Simulation summary

formula  case  theory  remark  Ru 3d5/2 chemical shift referenced to the substrate's own Ru 3d5/2 line [eV]
RuAl(110) (clean surface)  surface Ru atom (bonded to H, 6 Al and 4 Ru, and to Si of the adsorbate; 0.1 Å above the adsorbate-free surface's top heavy atom; one of 2 alike) beside reacted SiH3(NMe2) (split into C2H7NSi (on Al and Ru) and 2 × H (on Ru)), coverage 1.00 per nm²  PBEsol ΔSCF on r2SCAN+rVV10 geometries  its lab check passed, but had no case like this; other products may be lower  0.23